Computed values

Within r2SCAN+U, monoclinic CaCo3O14P4 (P2_1/c, no. 14) is found to have a net spin moment of 0.0 μB/atom.